| Formula | Space group | System | measured | Method | Remark | Result |
|---|---|---|---|---|---|---|
| Mo3SSe5 | Cm | sheet, 2 layers | - | optB88-vdW | - | theoretical band gap 1.08 eV |
| orthorhombic ReWO₆ | Cmmm, No. 65 | V(O)⁰ defect (site 2 of 6), 24-atom cell | - | DFT (PBE) | - | electronic density of states near the Fermi level (within about 0.4 eV) 0.322 states/eV per atom |
| cubic ordered K₀.₅Li₀.₅ | Pm3̄m, No. 221 | - | - | DFT (PBEsol) | - | atomic volume 44.2 Å³ per atom |
| TiO2-II | Pbcn | N substituting for O, 1 in 16 | - | DFT (PBE) | - | substitutional energy 4.91 eV |
| AlSb | F-43m | (110) surface, 8.8 Å film | ionisation energy 5.22 eV (single crystal, (110) face, 2e+17 carriers per cm³, 300 K, p-type, photoemission threshold) | DFT-LDA | - | E_vac − E_VBM 5.03 eV |
| hexagonal Mo₃NaSe₃ (0001) | P6₃/m, No. 176 | 6.7 Å film | - | DFT (PBE) | - | workfunction 4.17 eV |
| cubic In₂Sc₆CN | Fm3̄m, No. 225 | - | - | DFT (PBEsol) | - | formation energy per atom -1.06 eV per atom |
| orthorhombic Pd₄La₂AsP₃ | Amm2, No. 38 | - | - | SevenNet-0 (machine-learned potential) | - | atomic volume 18.4 Å³ per atom |
| rhombohedral SnZnO₃ | R3c, No. 161 | Sb(Zn) defect, 1 in 8 | - | DFT (PBE) | doubtful | substitutional energy 2.26 eV |
| antifluorite Li₂Se (111) | Fm3̄m, No. 225 | 6.9 Å film | - | PBE0@PBE | - | EA 0.94 eV |
| Si2GeN4 | P21/m | (010) surface, 7.4 Å film | - | DFT (PBEsol) | - | E_vac − E_VBM 5.87 eV |
| rhombohedral HgMgSeTe (112̄0) | R3m, No. 160 | 6.7 Å film | - | DFT (PBE) | - | theoretical band gap 1.46 eV |
| cubic NiMoSi | F4̄3m, No. 216 | Ge(Si) defect, 1 in 8 | - | DFT (PBE) | - | electronic density of states near the Fermi level (within about 0.4 eV) 0.981 states/eV per atom; spin polarization near E_F 19.97 %; cell spin magnetic moment 12.79 Bohr magnetons; highest spin magnetic moment among all atomic sites 1.174 Bohr magnetons |
| Cd2Zn2SeTe3 | R3m | - | - | DFT (PBE) | - | hole effective mass (harmonic mean over directions) 0.174 m_e |
| monoclinic ordered In₀.₇₅Ga₀.₂₅Se | P2₁/m, No. 11 | two-dimensional structure, 1 layer | - | HSE06@PBE | doubtful | EA 4.16 eV |
| TiCrH | Amm2 | (010) surface, 6.4 Å film | - | DFT (PBEsol) | doubtful: it includes the strain energy of another functional's geometry | surface energy σ 2.34 J m⁻² |